Computed values

Crystal, Space group, Case, Functional, Result
ZrNi3Zn9, "C2/m, no. 12", -, r2SCAN meta-GGA, lowest principal value of ρe-ph at 300 K from r2SCAN with any correction for spin-orbit interaction 24.20 μΩ·cm
ZrMoGe, "Pnma, no. 62", -, r2SCAN meta-GGA, lowest principal value of ρe-ph at 300 K from r2SCAN with any correction for spin-orbit interaction 32.29 μΩ·cm
Zr3NbC4, R-3m, -, r2SCAN meta-GGA, lowest principal value of ρe-ph at 300 K from r2SCAN with any correction for spin-orbit interaction 36.15 μΩ·cm
Zr2MoIn, "P4/mmm, no. 123", -, r2SCAN meta-GGA, lowest principal value of ρe-ph at 300 K from r2SCAN with any correction for spin-orbit interaction 30.25 μΩ·cm
Y3Ti2N4, C2/m, -, r2SCAN meta-GGA, lowest principal value of ρe-ph at 300 K from r2SCAN with any correction for spin-orbit interaction 39.13 μΩ·cm
hcp Ag, "P63/mmc, no. 194", -, r2SCAN meta-GGA, lowest principal value of ρe-ph at 300 K from r2SCAN with any correction for spin-orbit interaction 1.94 μΩ·cm
Nb2InC MAX phase, -, -, r2SCAN meta-GGA, lowest principal value of ρe-ph at 300 K from r2SCAN with any correction for spin-orbit interaction 19.94 μΩ·cm
SrAg2, "Imma, no. 74", -, r2SCAN meta-GGA, lowest principal value of ρe-ph at 300 K from r2SCAN with any correction for spin-orbit interaction 8.11 μΩ·cm
Pd2InAl, "P4/mmm, no. 123", -, r2SCAN meta-GGA, lowest principal value of ρe-ph at 300 K from r2SCAN with any correction for spin-orbit interaction 8.25 μΩ·cm
PdAl2, Fm-3m, -, r2SCAN meta-GGA, lowest principal value of ρe-ph at 300 K from r2SCAN with any correction for spin-orbit interaction 6.37 μΩ·cm
Sr3ZnIn, "P21/m, no. 11", spin-orbit: if heavy, r2SCAN meta-GGA, "lowest principal value of ρe-ph at 300 K from r2SCAN with any correction for spin-orbit interaction 47.85 μΩ·cm; maximum-to-minimum directional resistivity ratio from r2SCAN with any spin-orbit coupling correction 3.63; phonon-limited resistivity at 77 K from the Ziman formula (r2SCAN, including any spin-orbit correction) 20.82 μΩ·cm; d ln ρe-ph/dT at T = 300 K (r2SCAN, SOC-corrected where applicable) 0.338 % per K; Drude momentum relaxation time of electrons at 300 K in r2SCAN, with any spin-orbit coupling correction included 8.0 fs; plasma frequency (r2SCAN, with any SOC correction) 2.61 eV"
YMgAg, "P-62m, no. 189", -, r2SCAN meta-GGA, lowest principal value of ρe-ph at 300 K from r2SCAN with any correction for spin-orbit interaction 22.96 μΩ·cm
Ti2Nb3B6, "Cmmm, no. 65", -, r2SCAN meta-GGA, lowest principal value of ρe-ph at 300 K from r2SCAN with any correction for spin-orbit interaction 8.08 μΩ·cm
V2AlC MAX phase, P63/mmc, spin-orbit: if heavy, r2SCAN meta-GGA, "lowest principal value of ρe-ph at 300 K from r2SCAN with any correction for spin-orbit interaction 13.79 μΩ·cm; maximum-to-minimum directional resistivity ratio from r2SCAN with any spin-orbit coupling correction 4.44; phonon-limited resistivity at 77 K from the Ziman formula (r2SCAN, including any spin-orbit correction) 1.08 μΩ·cm; d ln ρe-ph/dT at T = 300 K (r2SCAN, SOC-corrected where applicable) 0.458 % per K; Drude momentum relaxation time of electrons at 300 K in r2SCAN, with any spin-orbit coupling correction included 15.6 fs; plasma frequency (r2SCAN, with any SOC correction) 4.11 eV"
ScRuGe, "P-62m, no. 189", -, r2SCAN meta-GGA, lowest principal value of ρe-ph at 300 K from r2SCAN with any correction for spin-orbit interaction 28.50 μΩ·cm
BaRhCu2, "R3m, no. 160", -, r2SCAN meta-GGA, lowest principal value of ρe-ph at 300 K from r2SCAN with any correction for spin-orbit interaction 8.92 μΩ·cm
Sc5O7, "C2/m, no. 12", -, r2SCAN meta-GGA, lowest principal value of ρe-ph at 300 K from r2SCAN with any correction for spin-orbit interaction 27.27 μΩ·cm
Zr2Ti2N3, "C2/m, no. 12", -, r2SCAN meta-GGA, lowest principal value of ρe-ph at 300 K from r2SCAN with any correction for spin-orbit interaction 31.52 μΩ·cm
Y4Al2O, I4/mmm, -, r2SCAN meta-GGA, lowest principal value of ρe-ph at 300 K from r2SCAN with any correction for spin-orbit interaction 85.84 μΩ·cm
Nb4CoSi, "P4/mcc, no. 124", -, r2SCAN meta-GGA, lowest principal value of ρe-ph at 300 K from r2SCAN with any correction for spin-orbit interaction 80.01 μΩ·cm
LaPd3Se4, "Pm-3n, no. 223", -, r2SCAN meta-GGA, lowest principal value of ρe-ph at 300 K from r2SCAN with any correction for spin-orbit interaction 76.91 μΩ·cm
YPd4As2, "P42/mnm, no. 136", -, r2SCAN meta-GGA, lowest principal value of ρe-ph at 300 K from r2SCAN with any correction for spin-orbit interaction 31.21 μΩ·cm
Pd5Cd2In, "I4/mmm, no. 139", -, r2SCAN meta-GGA, lowest principal value of ρe-ph at 300 K from r2SCAN with any correction for spin-orbit interaction 5.13 μΩ·cm
MgTi3N4, "Pm-3m, no. 221", spin-orbit: if heavy, r2SCAN meta-GGA, "lowest principal value of ρe-ph at 300 K from r2SCAN with any correction for spin-orbit interaction 20.44 μΩ·cm; maximum-to-minimum directional resistivity ratio from r2SCAN with any spin-orbit coupling correction 1.00; phonon-limited resistivity at 77 K from the Ziman formula (r2SCAN, including any spin-orbit correction) 1.19 μΩ·cm; temperature coefficient of resistivity (TCR) due to electron-phonon scattering at 300 K 0.462 % per K; Drude momentum relaxation time of electrons at 300 K in r2SCAN, with any spin-orbit coupling correction included 7.6 fs; plasma frequency (r2SCAN, with any SOC correction) 5.62 eV"
C15 YAl2, -, -, r2SCAN meta-GGA, lowest principal value of ρe-ph at 300 K from r2SCAN with any correction for spin-orbit interaction 28.42 μΩ·cm
V5B6, "Cmmm, no. 65", -, r2SCAN meta-GGA, lowest principal value of ρe-ph at 300 K from r2SCAN with any correction for spin-orbit interaction 10.92 μΩ·cm
Zr4C3, "C2/m, no. 12", -, r2SCAN meta-GGA, lowest principal value of ρe-ph at 300 K from r2SCAN with any correction for spin-orbit interaction 23.08 μΩ·cm
Nb3P, "I-4, no. 82", -, r2SCAN meta-GGA, lowest principal value of ρe-ph at 300 K from r2SCAN with any correction for spin-orbit interaction 232.31 μΩ·cm
Ni5Zn2Ge, "I4/mmm, no. 139", -, r2SCAN meta-GGA, lowest principal value of ρe-ph at 300 K from r2SCAN with any correction for spin-orbit interaction 10.46 μΩ·cm
Y3Zr2N4, "C2/m, no. 12", spin-orbit: if heavy, r2SCAN meta-GGA, "lowest principal value of ρe-ph at 300 K from r2SCAN with any correction for spin-orbit interaction 43.49 μΩ·cm; maximum-to-minimum directional resistivity ratio from r2SCAN with any spin-orbit coupling correction 1.79; phonon-limited resistivity at 77 K from the Ziman formula (r2SCAN, including any spin-orbit correction) 4.87 μΩ·cm; temperature coefficient of resistivity (TCR) due to electron-phonon scattering at 300 K 0.428 % per K; Drude momentum relaxation time of electrons at 300 K in r2SCAN, with any spin-orbit coupling correction included 11.2 fs; plasma frequency (r2SCAN, with any SOC correction) 2.74 eV"
Rh6Zn5Ga, "C2/m, no. 12", spin-orbit: if heavy, r2SCAN meta-GGA, "lowest principal value of ρe-ph at 300 K from r2SCAN with any correction for spin-orbit interaction 4.37 μΩ·cm; maximum-to-minimum directional resistivity ratio from r2SCAN with any spin-orbit coupling correction 1.07; phonon-limited resistivity at 77 K from the Ziman formula (r2SCAN, including any spin-orbit correction) 0.75 μΩ·cm; d ln ρe-ph/dT at T = 300 K (r2SCAN, SOC-corrected where applicable) 0.357 % per K; Drude scattering time τ at 300 K 25.4 fs; plasma energy ħω_p (r2SCAN) 6.54 eV"
Ti3C2N, Immm, -, r2SCAN meta-GGA, lowest principal value of ρe-ph at 300 K from r2SCAN with any correction for spin-orbit interaction 12.28 μΩ·cm